formula; symmetry; system; theory; remark; result
SiH2Br2; C2/c; at 4 GPa; rVV10; -; hole mass (harmonic mean over directions) 1.226 m_e
MgBeSe2; I-42d; -; r2SCAN; -; hole mass (harmonic mean over directions) 0.569 m_e
Al5P2As2Sb; C2, No. 5; -; PBEsol; -; "hole mass (harmonic mean over directions) 0.335 m_e; shear modulus (Hill average) 39.10 GPa; Young's modulus (Hill average) 99.54 GPa; Poisson's ratio (Hill average) 0.273; Vickers hardness (empirical estimate) 5.904 GPa"
Mg2Cd2S2SeTe; Amm2; -; PBEsol; -; hole mass (harmonic mean over directions) 0.386 m_e
Cd2Mg6S5Te3; P3m1, No. 156; under biaxial strain of +1% in the (0001) plane; TASK; -; hole mass (harmonic mean over directions) 0.425 m_e
K3RbZnP2; R3m; -; r2SCAN; -; hole mass (harmonic mean over directions) 2.276 m_e
HfTeSe4; P2/m, No. 10; -; TASK; -; hole mass (harmonic mean over directions) 0.341 m_e
PbFBr; Cmcm, No. 63; -; vdW-DF-cx; doubtful; hole mass (harmonic mean over directions) 0.569 m_e
Zn2PN3; Cmce, No. 64; -; PBEsol; -; "hole mass (harmonic mean over directions) 1.152 m_e; median energy of the optical transitions 6.865 eV"
Mg4Sn3GeAs8; P1, No. 1; +2% axial strain in the [001] direction; mBEEF; -; hole mass (harmonic mean over directions) 0.251 m_e
SrLa2SnO6; R3, No. 146; under biaxial strain of +1% in the (0001) plane; PBEsol; -; "hole mass (harmonic mean over directions) 1.616 m_e; energy relative to the unstrained cell 2.115 meV/atom; mean in-plane stress, positive in tension 2.286 GPa"
melilite-type Ba2CdGe2O7; -; constrained to the Ba2CuGe2O7 lattice; PBEsol; doubtful; hole mass (harmonic mean over directions) 2.766 m_e